Calculated properties

We ran DFT-PBEsol on K2Na2Cd4BiAs3 (I4mm, tetragonal) and found that its volume is 26.8 A^3/atom.

When lanthanum aluminum oxide (La3AlO) (Pm-3m, cubic) is calculated with DFT-r2SCAN, the volume is 25.6 A^3/atom.

When zinc metaborate (ZnB2O4) (C2/c, monoclinic) is calculated with DFT-PBEsol, the volume is 8.0 A^3/atom.

When In2Al2NSb3 (P-4m2) is calculated with r2SCAN+SOC, the volume is 26.5 A^3/atom.

We ran PET-OMAD-S (machine-learned potential) on strontium magnesium hydride (Sr2MgH6) (P-3m1, trigonal) and found that its volume is 11.6 A^3/atom.

We ran MACE-MPA-0 (machine-learned potential) on sodium silver bromide (NaAg4Br5) (I4/mmm, tetragonal) ((001) plane strained biaxially by -0.8%) and found that its volume is 25.3 A^3/atom.

We ran DFT-PBEsol on thallium iodate (TlIO3) (R3m, rhombohedral) and found that its volume is 17.5 A^3/atom.

We ran DFT-HSE06 on NbV2C2 (R-3m) and found that its volume is 10.9 A^3/atom.